Calculated properties

| compound | space group | case | theory | remark | result |
|---|---|---|---|---|---|
| bare bixbyite Sc2O3(111) | - | ligand transfer O* + SOCl2 → O-SOCl* + Cl*, which hands Cl to a top Sc atom (originally bonded to 5 O), 1.67 nm² cell | r²SCAN+rVV10 | - | TS Bader partial charge on the reacting Sc atom 2.08 e; TS Bader partial charge on the reacting O atom -1.29 e; TS Bader partial charge on the reacting S atom 1.99 e; TS Bader partial charge on the reacting Cl atom -0.63 e |
| gaseous SiPhCl3 | - | name: trichloro(phenyl)silane | G0W0@ωB97X-D3(BJ)//ωB97X-D3(BJ) | - | binding energy of the occupied level numbered 1 from the HOMO, degenerate sets counted once 9.7 eV; binding energy of the occupied level numbered 2 from the HOMO, degenerate sets counted once 11.5 eV; binding energy of the occupied level numbered 3 from the HOMO, degenerate sets counted once 11.7 eV; binding energy of the occupied level numbered 4 from the HOMO, degenerate sets counted once 12.0 eV; binding energy of the occupied level numbered 5 from the HOMO, degenerate sets counted once 12.7 eV; binding energy of the occupied level numbered 6 from the HOMO, degenerate sets counted once 12.7 eV |
| N_O point defect close to the interface of amorphous HfO2 on amorphous InGa3Zn2O8 | - | mixed Hf/Zn coordination (3 Hf, 1 Zn), 1.9 Å inside a-HfO2 from interface 1 | DFT-HSE06 | one site in one model | net spin moment of the cell at charge -1 0.00 μB; d_min of the N atom (bond to Zn, q = -1) 2.015 Å; IAO atomic charge of N for the defect in charge state -1 -1.01 e |
| gaseous InHI2 | - | name: hydridodiiodoindium | G0W0@ωB97X-D3(BJ)//ωB97X-D3(BJ) | - | binding energy of the occupied level numbered 1 from the HOMO, degenerate sets counted once 9.8 eV |
| In-Ga-O in the amorphous phase (In:Ga at. ratio 1:2) | - | O atom (bonded to 3 Ga; 2.95 Å from the defect) at interstitial H (charge -1; as a hydroxyl; nearest metals Ga at 2.3 Å, Ga at 2.5 Å, Ga at 2.5 Å, Ga at 2.6 Å and In at 3.0 Å) | DFT-r2SCAN | such values missed their lab check; a learned potential made the glass; metals trap two of the electrons, and in HSE06 such forms are almost never as stable as charge +1; includes a lasting rearrangement of the glass | ¹⁷O C_Q 3.44 MHz; quadrupolar asymmetry 0.83 |
| rhodium aluminide | Pm-3m | under uniaxial tension along [110], all other stress components relaxed | DFT-r2SCAN | - | true axial stress σ_t under 1% tensile strain 3.02 GPa; true axial stress σ_t under 2.5% tensile strain 7.29 GPa; true axial stress σ_t under 5% tensile strain 13.7 GPa; true axial stress σ_t under 7.5% tensile strain 19.0 GPa |
| gas-phase proton-transfer reaction Nb(CH3O)F4 + CH3OH → Nb(CH3O)2F3 + HF | - | - | transition-state theory with Eckart tunneling on PW6B95-D3(BJ)//ωB97X-D3(BJ) | the same calculation in ωB97M-V missed its lab check on rates; overstated, as the saddle lies below the reactants | log₁₀[k_∞(100 °C)/(cm³ molec⁻¹ s⁻¹)] -15.4; log₁₀[k_∞(200 °C)/(cm³ molec⁻¹ s⁻¹)] -15.3; log₁₀[k_∞(300 °C)/(cm³ molec⁻¹ s⁻¹)] -15.1; log₁₀[k_∞(400 °C)/(cm³ molec⁻¹ s⁻¹)] -15.0 |
| bare Co(0001) | - | C atom (bonded to 2 H, N and C) of intact adsorbed BuNH2, coverage 1.19 per nm² | r²SCAN ΔSCF on r²SCAN+rVV10 geometries | not checked against measurements; the hole is probably overscreened in this small cell | core-level C 1s binding-energy shift (relative to C bonded to 2 H, N and C in gaseous BuNH2, after adding the adsorbate-free surface's work function) -0.33 eV; final-state (screening) part of the C 1s shift (relative to C bonded to 2 H, N and C in gaseous BuNH2, after adding the adsorbate-free surface's work function) -2.14 eV |
| Si-Si bond oxidation by CH3CO3H with HF in aqueous solution, SiH2(OH)-SiH3 cluster model of silicon | - | 3 extra waters included explicitly, relative to the preassociated etchant at 1 M, multistep oxidation path | LC-ωPBE-D3(BJ)/SMD//B3LYP-D4 | this method missed its lab check | largest free energy barrier at 25 °C measured from the reactants or any preceding minimum 98.9 kJ/mol; log10(k_Eyring/s⁻¹) per bond at 25 °C with 1 mol/L pre-associated etchant -4.5 |
| AlSb (F-43m) at a substitutional Cd doping level of 2.7×10²⁰ cm⁻³ (Al-site dopant fraction x = 1.56%) | - | periodically arranged neutral dopants, cell fixed to the undoped r2SCAN+rVV10 one | DFT-r2SCAN | not checked against measurements | average relative lattice constant change expected on relaxing the supercell 0.069 %; ratio of linear lattice strain to dopant concentration, ε/N 2.56 Å3; theoretical change in E_g due only to the lattice strain from the dopants 0.003 eV |
| boron nitride | F-43m | Au atom occupying a B lattice site | r²SCAN with HSE06 band edges | a charge may not be stable | highest stable charge state 2 e |
| monolayer α-In2Se3-type Ga2SeTe2 whose planes run Te, Ga, Se, Ga, Te from the bottom | - | lowest form kept from a search in a 1×1 cell, on the polar form's lattice, space group Amm2 | r²SCAN+rVV10 | not checked against measurements; the polar form has no barrier to reversal; only roughly relaxed, and may have returned to the polar or another known form | magnitude of the dipole potential step across it 0.00 V; thickness between the outermost atomic planes 6.73 Å |
| amorphous In-Ga-Zn oxide (In:Ga:Zn = 1:3:6) | - | Zn atom (bonded to 4 O; 2.85 Å from the defect) at interstitial H (charge +1; as a hydroxyl; nearest metals Zn at 2.4 Å, Zn at 2.4 Å, Zn at 2.6 Å, Ga at 2.8 Å and Zn at 2.8 Å) | LAK on r²SCAN geometries | such values missed their lab check; a learned potential made the glass; includes a lasting rearrangement of the glass; the sign means little, as η is near 1 | nuclear quadrupole coupling constant C_Q of ⁶⁷Zn -30.4 MHz |
| dissociation of adsorbed Al(N(CH3)2)2(Cp) into Al(N(CH3)2)(Cp) and N(CH3)2, both adsorbed, on Al-terminated RuAl(100) | - | - | harmonic transition-state theory on RPBE//rev-vdW-DF2 | an adsorbate's ring lies on the surface, and has nearly left its metal | log10 of the rate constant of the forward reaction in s⁻¹ at 200 °C 6.2; log10 of the rate constant of the forward reaction in s⁻¹ at 300 °C 7.5; log10 of the rate constant of the forward reaction in s⁻¹ at 400 °C 8.4 |
| an O dangling bond (backed by one Ge) with added H near the interface of GeO2 on Ge(110) | - | 1.6 Å into the amorphous GeO2 from interface 1 | DFT-HSE06 | one site in one model; shallow levels aren't counted; a lower structure may be missing | charge state stable for all Fermi levels in the Ge band gap 0.00 e |
| a bilayer of α-In2Se3-type In2S3 (fourfold side down) on α-In2Se3-type In2S3 (fourfold side up) midway between AcBbA BcCaB and AcBbA CaAbC stacking | - | under a vertical pressure of 4 GPa, sites lettered from the bottom, anions in capitals | rev-vdW-DF2 | not checked against measurements; a layer's own planes slip at some shifts, so it may keep its form only by symmetry | energy (enthalpy) relative to AcBbA BcCaB stacking 62.45 meV per unit cell; vertical separation between the closest atomic planes of neighboring layers 2.638 Å |
| gas-phase dissociative electron attachment e⁻ + CoF(iPr-amd) → Co(iPr-amd)⁻ + F | - | iPr-amd: N,N'-diisopropylacetamidinato | PBE0-D3(BJ)//ωB97X-D3(BJ) | not checked against measurements; a ground state's spin is unsure | thermodynamic threshold (T = 0 K) 5.08 eV |
| SiH2I2 on Si-terminated C54 TiSi2(111) with preadsorbed N(CH3)2 (3.7 nm⁻²) | - | lateral cell area: 1.36 nm² | optB88-vdW//rev-vdW-DF2 | the same calculation in rev-vdW-DF2 missed its lab check on clean surfaces; it may split as it lands; a pose with a barely broken bond is lower; an adsorbed state may be short-lived; it binds differently on the clean surface | weakening of adsorption relative to the clean surface (positive if weaker) -0.01 eV |
| the reaction Al(CH3CH(CH2)CH3)(acac)* → Al(CH3CH(CH2)CH3)* + acac* on Al/Cu-terminated θ-CuAl2(101) | - | acac: acetylacetonate | r²SCAN+rVV10//rev-vdW-DF2 | the same calculation in rev-vdW-DF2 missed its lab check | E_TS − E_IS, with the adsorbed reactant as initial state 1.32 eV |
| a-InGaZnO4 (cooling rate 270 K/ps) | - | O atom (bonded to 4 In; to 4 In and 1 Zn without the defect; 3.99 Å from the defect) at an O vacancy with one H 2.1 Å away (charge -1; as H on metal; the missing O was bonded to 1 Ga and 3 Zn; the metals nearest to the vacant site are Ga at 1.7 Å, Zn at 1.8 Å, Zn at 2.0 Å, Zn at 2.6 Å and Zn at 2.7 Å) | HSE06 on r²SCAN geometries | such values missed their lab check; a learned potential made the glass; it may ionize in a larger cell; metals trap two of the electrons, and in HSE06 such forms are almost never as stable as charge +1; includes a lasting rearrangement of the glass | ¹⁷O C_Q 5.40 MHz |
| an O vacancy near the interface of HfO2/SiO2 on Si(110) | - | 0.3 Å into the amorphous SiO2 from interface 2, the first interface of SiO2 with HfO2, at a site bonded to 1 Hf + 1 Si, Fermi level at the VBM of Si, against O2 molecules | DFT-r2SCAN | one site in one model; includes a wider rearrangement of the stack; not converged with the cell's size; not checked against measurements | ΔH_f (q = +2) 3.79 eV |
| molybdenum | Im-3m | Mg solute atom at the (110) surface, unreconstructed vicinal (5 4 -1) surface, steps along [1-11], terrace width 11.5 Å, one Mg per 8.1 Å of step length, Mg substituting for a step-edge Mo atom | DFT-PBEsol | - | height relative to the unrelaxed step edge 0.20 Å; lateral distance from the unrelaxed step edge (positive towards the lower terrace) 0.10 Å; nearest Mg–Mo separation 2.83 Å |
| single Hf atom on freestanding monolayer 1H-WSe2 with one W and three adjacent Se atoms removed from the upper face | - | as adsorbed, incident from above | r²SCAN+rVV10 | - | net Bader charge of Hf 1.60 e; Hf magnetic moment (Hirshfeld) 0.24 μB; spin moment of the whole cell (N↑ − N↓) 2 μB; minimum Hf–Se separation 2.58 Å; minimum Hf–W separation 3.12 Å |
| adsorbed H atom on N-precovered Ir(111), N precoverage 3.9 × 10¹⁴ cm⁻² | - | lateral cell area: 1.03 nm² | rev-vdW-DF2 | - | net atoms-in-molecules (AIM) charge of the adsorbate -0.05 e; adsorption-induced work function change 0.00 eV; largest harmonic frequency of the adsorbed species 2123 cm^-1 |
| CO adsorbed on fluorinated wurtzite ZnO(0001), with 5.6 bridging F per nm² | - | coverage 0.92 per nm², intact | r²SCAN+rVV10 | the slab has an unscreened polarization field | d_min(C_ads-Zn_surf) 2.12 Å; largest adsorption-induced change in C-O bond length -0.004 Å |
| α-cristobalite SiO2(101) with 2.4 OSiMe3 and 2.4 OH per nm² | - | surface O atom (bonded to H and Si, and to Al of the adsorbate; 3.4 Å below the adsorbate-free surface's top heavy atom) beside intact adsorbed AlHMe2, coverage 0.61 per nm² | PBEsol ΔSCF on r²SCAN+rVV10 geometries | its lab check passed, but had no case like this; one of several forms of this termination | BE(O 1s) relative to E_vac of the surface prior to adsorption (single-line experimental calibration) 538.87 eV; O 1s core-level shift with respect to the substrate line 1.64 eV |
| bare (10-10)-oriented ruthenium surface | - | ordered monolayer of the thiol C8H18S (R-SH → RS* + ½ H2, R = octyl), 3.49 molecules per square nanometre, with 2 in the computational cell | BEEF-vdW on rev-vdW-DF2 geometries | this kind of calculation missed its lab check; such changes were mostly too negative | ΔΦ -0.76 eV |
| a single F adatom on bare rutile TiO2(110) | - | - | r²SCAN+rVV10 | may depend on the cell and k-mesh; depends on the slab's thickness | nearest-neighbor Ti distance at the lowest-energy site 1.75 Å; vertical distance above the outermost atom of the clean surface, at the minimum-energy site 0.79 Å; Bader charge in the ground-state adsorption site -0.59 e; adatom spin moment magnitude (Hirshfeld) at the preferred adsorption site 0.00 μB |
| protolysis reaction InCl3(g) + (CH3)3CNH2(g) → In((CH3)3CNH)Cl2(g) + HCl(g) | - | - | CCSD(T)//ωB97X-D3(BJ) | - | Δ_rH(298 K) 71.8 kJ/mol |
| Cu_4 on Cl-terminated Si(100)-(2×1), one Cl per dimer atom | - | putative global minimum, unreacted with the surface | HSE06+D3(BJ)//r²SCAN+rVV10 | the same calculation in r2SCAN+rVV10 missed its lab check; an atom lies within the surface; rests on an intact structure that is metastable against reacting with the surface | fragmentation energy into adsorbed clusters of 2 and 2 atoms 0.86 eV |
| stibnite antimony trisulfide | Pnma | Si interstitial defect | DFT-HSE06 | a lower state may be missing; this method missed its lab check | ε(4+/2+) − E_v 0.84 eV; E_c − ε(4+/2+) 1.00 eV; ε(2+/0) − E_v 1.47 eV; E_c − ε(2+/0) 0.37 eV |
| a (101) superlattice of rutile TiO2 and HfO2 | - | 1 and 3 cation planes in turn, stress-free, space group Pc | r²SCAN+rVV10 | not checked against measurements | mean distance between titanium and its coordinating neighbours 1.950 Å; minimum bond length around Ti 1.870 Å; effective number of neighbours coordinating titanium 5.4; Δr_max(Ti) from the ideal site 0.16 Å; mean distance between hafnium and its coordinating neighbours 2.079 Å; minimum bond length around Hf 2.066 Å |